1. amorphous InGaZnO4 (cooled at 3 K/ps), Ga atom (bonded to 4 O; 3.03 Å from the defect) at an O vacancy holding one H (charge +1; as H on metal; the missing O was bonded to 2 Ga and 1 Zn; nearest metals Ga at 1.8 Å, Ga at 2.0 Å, Zn at 2.7 Å, Zn at 2.9 Å and Zn at 3.2 Å): LAK on r2SCAN geometries (remark: such values missed their lab check; a learned potential made the glass) ⁷¹Ga NMR quadrupolar coupling parameter C_Q -19.8 MHz